First-principles data

Calculations on the reaction CH3CH(CH3)CH3* → CH3CH(CH2)CH3* + H* on Al/Cu-terminated θ-CuAl2(101) with optB88-vdW//rev-vdW-DF2 (remark: not checked against measurements) yield a reaction energy (each species adsorbed separately) of 0.24 eV.